Computed values

compound & symmetry & system & method & result \\
\hline
orthorhombic hafnium indium boride (Hf$_2$InB$_2$) & Cmmm, No. 65 & (110) facet, slab thickness = 6.1 Å & r²SCAN & work function 3.6 eV \\
SrLa2P & R3m & (11-20) surface, 4.1 Å film & GGA-PBEsol & computed energy gap 0.0 eV \\
orthorhombic intermetallic V$_3$Mo (001) & Cmcm, No. 63 & slab thickness = 6.4 Å & r²SCAN+D3(BJ) & work function 4.9 eV \\
tetragonal lead cadmium sulfide (Pb$_4$CdS$_5$) & I4/m, No. 87 & (001) facet, slab thickness = 8.8 Å & r²SCAN & ionization potential (IP) 4.8 eV \\